{"formula": "ErAl2Ge2", "sg": "P-3m1", "xc": "r²SCAN", "L* value": 73, "CIE a*": 0.00, "CIE b*": -2, "CIE 1976 a,b chroma": 2}
{"formula": "Sc2AlSi", "sg": "Amm2", "xc": "r²SCAN", "L* value": 73, "CIE a*": 0.00, "CIE b*": 1, "CIE 1976 a,b chroma": 1}
{"formula": "Y6PtAs2S3", "sg": "C2/m", "xc": "r²SCAN", "L* value": 56, "CIE a*": 3, "CIE b*": -2, "CIE 1976 a,b chroma": 4}
{"formula": "LaPt4Si", "sg": "Cmcm", "xc": "r²SCAN", "L* value": 79, "CIE a*": -1, "CIE b*": 2, "CIE 1976 a,b chroma": 3}
{"formula": "Y4AgSe3", "sg": "Cmmm", "xc": "r²SCAN", "L* value": 72, "CIE a*": -4, "CIE b*": 15, "CIE 1976 a,b chroma": 16}
{"formula": "YNi4In6", "sg": "I-42m", "xc": "r²SCAN", "L* value": 81, "CIE a*": -4, "CIE b*": 2, "CIE 1976 a,b chroma": 4}
{"formula": "GaNbS2", "sg": "P-6m2", "xc": "r²SCAN", "L* value": 68, "CIE a*": -6, "CIE b*": -4, "CIE 1976 a,b chroma": 7}
{"formula": "BaGaAl3", "sg": "I4mm", "xc": "r²SCAN", "L* value": 82, "CIE a*": -2, "CIE b*": -2, "CIE 1976 a,b chroma": 2}
{"formula": "BaAg2SnAs", "sg": "I4mm", "xc": "r²SCAN+rVV10", "L* value": 71, "CIE a*": -1, "CIE b*": -1, "CIE 1976 a,b chroma": 1}
{"formula": "BaNiIrGa", "sg": "R3m", "xc": "r²SCAN", "L* value": 78, "CIE a*": 0.00, "CIE b*": 8, "CIE 1976 a,b chroma": 8}
{"formula": "ErCuAs2", "sg": "P4/nmm", "xc": "r²SCAN", "L* value": 72, "CIE a*": 4, "CIE b*": 7, "CIE 1976 a,b chroma": 8}
{"formula": "ZrPtZn5", "sg": "P4/mmm", "xc": "r²SCAN", "L* value": 76, "CIE a*": -3, "CIE b*": 4, "CIE 1976 a,b chroma": 5}
{"formula": "Pt2AsTe", "sg": "P-6m2", "xc": "r²SCAN", "L* value": 86, "CIE a*": -2, "CIE b*": 1, "CIE 1976 a,b chroma": 2}
{"formula": "MnCoSi2", "sg": "P4/mmm", "xc": "r²SCAN", "L* value": 73, "CIE a*": 5, "CIE b*": 8, "CIE 1976 a,b chroma": 9}
{"formula": "Pd2PtBi6", "sg": "P-31m", "xc": "r²SCAN+rVV10", "L* value": 87, "CIE a*": -1, "CIE b*": 0.00, "CIE 1976 a,b chroma": 1}
{"formula": "Sr3MgRh3", "sg": "Cmcm", "xc": "r²SCAN", "L* value": 76, "CIE a*": -1, "CIE b*": 4, "CIE 1976 a,b chroma": 4}